Compound & Space group & System & Theory & Result \\
\hline
Mg7Sn & P-6m2 & on the lattice of Mg7Al & vdW-DF-cx & electronic density of states near the Fermi level (within about 0.2 eV) 0.441 states/eV per atom \\
FePtPdNi & Pmmm, #47 & +2% uniaxial strain along [010] & WC & electronic density of states near the Fermi level (within about 0.2 eV) 0.871 states/eV per atom; avg. Fermi velocity v$_{F}$ 3.107 10⁵ m/s; spin polarization ratio near the Fermi energy -53.29 %; max. atomic spin moment m$_{s}$ 3.158 μ_B \\